{"formula": "chalcopyrite-type ZnSnSb₂", "case": "Na substituting for Zn (Na_Zn), sublattice concentration 1/8", "xc": "SOGGA11", "remark": "doubtful: it includes the strain energy of another functional's geometry", "substitutional energy [eV]": 1.13}
{"formula": "TiTaSn₄", "sg": "I4/mcm, No. 140", "xc": "PBEsol", "N(E) within ~0.4 eV of EF [states/eV per atom]": 0.667}
{"formula": "BaAl", "sg": "R3̄m, No. 166", "case": "Si substituting for Al (Si_Al), sublattice concentration 1/14", "xc": "r2SCAN+SOC", "computed energy gap between occupied and unoccupied states [eV]": 0.000}
{"formula": "RbLiRhF₆(112̄0) slab", "sg": "P312, No. 149", "case": "film 10.5 angstroms in thickness", "xc": "r2SCAN", "surface energy γ [J m⁻²]": 0.78}
{"formula": "Zr₅Pb₃Te", "sg": "P6₃/mcm, No. 193", "case": "Ti substituting for Zr (Ti_Zr) (8-fold site), sublattice concentration 1/20", "xc": "r2SCAN+SOC", "N(E) within ~0.4 eV of EF [states/eV per atom]": 0.484}
{"formula": "LuCuIn", "sg": "P-62m", "case": "(10-10) surface, 18.9 Å film", "xc": "BEEF-vdW", "remark": "doubtful: it includes the strain energy of another functional's geometry", "surface energy γ [J m⁻²]": 1.32}
{"formula": "Be₆NiO₈", "sg": "Fm3̄m, No. 225", "xc": "HSE12", "highest Γ-point phonon frequency of the simulation cell [cm-1]": 945.6, "Hill-averaged Poisson ratio": 0.246, "longitudinal wave velocity of the polycrystalline aggregate [km/s]": 10.23, "transverse wave speed cT in a polycrystalline solid [km/s]": 5.940, "θD from the mean sound velocity [K]": 1050}
{"formula": "Ca2Pd6As3", "sg": "P31m", "case": "Cd substituting for Ca, 1 in 6", "xc": "LDA", "remark": "doubtful: it includes the strain energy of another functional's geometry", "substitutional energy [eV]": 2.86}